Computed values

La-123 (LaBCO), (100) surface, top layer Ba2LaO2, then Cu3O5
functional: DFT-r2SCAN
work function: 1.3 eV

AlPtTi(10-10) slab in No. 194, top layer PtAl, then 2 Ti
functional: DFT-r2SCAN
work function: 5.0 eV